Computed values

Within BEEF-vdW on rev-vdW-DF2 geometries, an ordered monolayer of the thiol C6H5F9S (R-SH → RS* + ½ H2, R = 1H,1H,2H,2H-perfluorohexyl) on Cu(111) (clean surface) (3.64 molecules per nm², 2 per cell) (remark: not checked against measurements; without the metal adatoms that real thiolates bind) is found to have a monolayer formation energy per molecule from the uncoated substrate and the vapor (negative values favorable) of -1.27 eV.